KNaPuCl6 [Cm], +1% biaxial strain in the (001) plane
functional: GGA-PBEsol
largest atomic spin magnetic moment: 4.280 μ_B
strain-induced change in total energy: -0.016 meV per atom
average in-plane stress (tensile positive): 0.106 GPa

CuC₄N₆ [#136], on the lattice of MnC4N6
functional: PBEsol+SOC
magnetic moment per atom: 0.09 μB/atom

NiGeO₃ [#63]
functional: HLE17
largest atomic spin magnetic moment: 1.584 μ_B

HgGeTe [#12], at 1 GPa
functional: HSE
computed VBM–CBM gap: 0.00 eV

MgFeIr₂ [#225]
functional: HSE
remark: doubtful: it includes the strain energy of another functional's geometry
enthalpy of formation: -0.44 eV/atom

TiCo₆Al₆ [#71], -1% biaxial strain in the (001) plane
functional: SevenNet-l3i5 (machine-learned potential)
strain-induced change in total energy: 2.319 meV per atom
average in-plane stress (tensile positive): -2.954 GPa

In₂SnS [#43]
functional: BEEF-vdW
computed VBM–CBM gap: 0.00 eV

La4Ni3PtO10 [P-1], -1% biaxial strain in the (001) plane
functional: SevenNet-l3i5 (machine-learned potential)
volume: 13.4 Å³ per atom